Simulation summary

Ba5In (P4/mmm, tetragonal), +2% uniaxial strain along [100] by HSE => average DOS within approximately ±0.2 eV of the Fermi level 1.005 states/eV per atom
BaAg2GeSe4 (I-42m, tetragonal) by GGA-PBEsol => average DOS within approximately ±0.2 eV of the Fermi level 0.017 states/eV per atom
MnAg3 (P4/nmm, tetragonal) by GGA-PBEsol => average DOS within approximately ±0.2 eV of the Fermi level 0.464 states/eV per atom, near-EF spin polarization 0.73 %, max. atomic spin moment ms 3.195 μ_B
NbRh3 (P6_3/mmc, hexagonal) by rSCAN => average DOS within approximately ±0.2 eV of the Fermi level 0.629 states/eV per atom
Rh7Ag (Fm-3m) by LDA+SOC => average DOS within approximately ±0.2 eV of the Fermi level 1.515 states/eV per atom, Hill shear modulus 137.8 GPa, polycrystalline Young's modulus (Hill) 356.6 GPa, stiffness matrix element C11 415.0 GPa, stiffness matrix element C12 224.0 GPa, stiffness matrix element C44 176.2 GPa
SmSnO (P4/nmm, tetragonal), on the lattice of LuSnO by HSE => average DOS within approximately ±0.2 eV of the Fermi level 0.173 states/eV per atom, near-EF spin polarization -3.74 %, max. atomic spin moment ms 4.891 μ_B
MnCu2Ga (Fm-3m, cubic), started as Fm-3m by r²SCAN => average DOS within approximately ±0.2 eV of the Fermi level 0.301 states/eV per atom, ⟨vF⟩ 8.433 10⁵ m/s, near-EF spin polarization -10.18 %, max. atomic spin moment ms 3.860 μ_B
ordered Zr0.5Ti0.5Pd (P4/mmm, tetragonal) by HSE03 => average DOS within approximately ±0.2 eV of the Fermi level 0.660 states/eV per atom, ⟨vF⟩ 4.767 10⁵ m/s
MgGe2 (R-3m) by GGA-PBEsol => average DOS within approximately ±0.2 eV of the Fermi level 0.266 states/eV per atom, ⟨vF⟩ 7.897 10⁵ m/s, Hill shear modulus 28.67 GPa, polycrystalline Young's modulus (Hill) 73.50 GPa, stiffness matrix element C11 103.7 GPa, stiffness matrix element C12 32.49 GPa
La5YSe4 (I4/m, tetragonal) by vdW-DF-C09 => average DOS within approximately ±0.2 eV of the Fermi level 1.040 states/eV per atom
Mg2Zr2Mn (I4/mmm), -3% uniaxial strain along [110], other dimensions held by mBEEF => average DOS within approximately ±0.2 eV of the Fermi level 0.695 states/eV per atom
Ni3Cu2Zn3 (Immm, orthorhombic), +3% biaxial strain in the (001) plane, other dimensions held by SOGGA => average DOS within approximately ±0.2 eV of the Fermi level 0.421 states/eV per atom